Crystal, Symmetry, Method, Density of states within about 0.4 eV of the Fermi energy [states/eV per atom]
Mg3Y3AuAgCu, P3, r2SCAN+SOC, 0.738